- PtGeSb (P2$_{1}$/c): HSE06 computed band gap 0.00 eV